Simulation summary

crystal  symmetry  system  theory  remark  result  experiment
Fe2CoAl  Immm, no. 71  -  r2SCAN meta-GGA  -  calculated VBM–CBM gap 0.00 eV  -
Fe5Co6Al  I4/mmm  (001) surface  r2SCAN meta-GGA  -  surface energy γ 2.72 J/m^2  -
PrCr2Si2C  P4/mmm, no. 123  -  r2SCAN meta-GGA  4f moments left out  largest atomic magnetic moment 1.50 Bohr magnetons; μ_0M 0.00 T; absolute DOS spin polarization at E_F 0.00 %; lowest energy among non-FM spin configurations, referenced to FM -13 meV per magnetic atom  -
pucherite (BiVO4)  -  (001) slab  r2SCAN+rVV10  -  surface energy γ 0.66 J/m^2  -
ordered Ga0.5Al0.5N  Pna2_1, no. 33  -  G₀W₀@r2SCAN (with r2SCAN's spin-orbit coupling added)  -  calculated min. direct gap (G0W0, incl. SOC) 4.89 eV; calculated E_g,dir − E_g (G0W0+SOC) 0.00 eV  -
cubic PbTiO3  -  -  r2SCAN meta-GGA  -  elastic shear modulus 103 GPa; elastic modulus 263 GPa  PbTiO3 (P4mm): Young's modulus = 81 GPa (298 K)
(201) CaMg2H6 surface  P4/mmm, no. 123  -  r2SCAN+rVV10  -  surface energy γ 0.68 J/m^2  -
La4Bi2O  I4/mmm, no. 139  -  r2SCAN meta-GGA  -  formation energy per atom -1.59 eV/atom  -